DFT results

[r²SCAN] Nd2TeS2 in P-3m1, (0001) surface: surface energy σ = 0.49 J/m²
[r²SCAN] Zr2SbAs in R3m, No. 160: magnetic moment per atom = 0.00 Bohr magnetons per atom
[r2SCAN+rVV10] Cd4Se3S in P-43m, No. 215: cell volume per atom = 27.5 Å3/atom
[r2SCAN+D4] Hg2O(NO3) in P21/c: formation energy per atom = -0.42 eV atom⁻¹
[HSE06] Bi2Ca3Ge3O12 in Ia-3d, No. 230: formation energy per atom = -2.04 eV atom⁻¹
[r²SCAN] Ga24Si5CO48 in P2/m, No. 10, (101) surface plane: ionization potential (IP) = 7.75 eV
[r²SCAN] LiNbO3-type zinc metastannate in R3c, No. 161, temperature: 300, carriers: electrons, doping: 19: AMSET n-type PF_best/PF_worst at 300 K and the optimal doping for the best axis = 1.0, zT_max (n-type, 300 K, assumed κ_lat) = 0.08, electron deformation potential = 8.1 eV, electronic dielectric constant supplied to AMSET = 4.3, total (electronic + ionic) dielectric constant passed to AMSET = 15.8, effective phonon energy for polar optical scattering = 58 meV
[r²SCAN] AgInCr4S8 in F-43m: elongation of the equilibrium morphology = 1, flatness of the Wulff polyhedron = 1, fractional area of the dominant set of symmetry-equivalent faces on the Wulff polyhedron = 58 %, mean surface energy of the equilibrium morphology = 0.67 J/m², ΔEf (5 nm particle) = -0.846 eV atom⁻¹, degree of sphericity of the equilibrium crystal habit = 0.908
[r2SCAN+rVV10] CuCaBa in Cmcm, No. 63: theoretical density = 3.72 g cm⁻³, signed distance to the hull of all other phases (positive above) = 36 meV per atom, cohesive energy Ec = 2.88 eV atom⁻¹, density of states at the Fermi level = 0.65 per eV per atom
[r²SCAN] InZnAgSe3 in C222_1, No. 20: theoretical density = 5.56 g cm⁻³, signed distance to the hull of all other phases (positive above) = 16 meV per atom, cohesive energy Ec = 3.01 eV atom⁻¹
[r²SCAN] Ca2Pd2Ag in Immm: cell volume per atom = 21.8 Å3/atom
[r²SCAN] GaCo5 in C2/m, No. 12: formation energy per atom = -0.02 eV atom⁻¹
[r²SCAN] Zr4BN3 in R-3m, No. 166, (01-18) surface plane, slab: large: CO adsorption energy using the regularized-restored SCAN (r²SCAN) functional = -2.129 eV
[r²SCAN] Heusler Rh2MnGe in Fm-3m, (331) surface: E_vac − EF = 4.37 eV
[r²SCAN] GaPdY in Pnma, No. 62: bulk modulus B0 = 103 GPa
[r²SCAN] Nb6Li5O18 in P1, No. 1: formation energy per atom = -2.71 eV atom⁻¹
[LDA] L12 SnPd3 in Pm-3m, No. 221: theoretical density = 11.91 g cm⁻³, signed distance to the hull of all other phases (positive above) = -62 meV per atom, density of states at the Fermi level = 0.22 per eV per atom
[r²SCAN] NaGdGa4 in P-6m2: formation energy per atom = -0.48 eV atom⁻¹
[r²SCAN] AuCuS in Cmme, No. 67: magnetic moment per atom = 0.00 Bohr magnetons per atom
[r²SCAN] Mo7Sc16AgO48 in Fmmm, No. 69: theoretical density = 4.46 g cm⁻³, signed distance to the hull of all other phases (positive above) = 95 meV per atom, cohesive energy Ec = 6.27 eV atom⁻¹, density of states at the Fermi level = 0.12 per eV per atom
[r²SCAN] Rb2Cr2O7 in P-1: bulk modulus B0 = 15 GPa
[r²SCAN] RuCuO4 in I4_1md, No. 109: formation energy per atom = -0.86 eV atom⁻¹
[r²SCAN] TaO in Pm-3m, (111) surface: surface energy σ = 2.40 J/m²
[r²SCAN] ZnAl2GeN4 in Pmn21, (010) surface: surface energy σ = 1.98 J/m²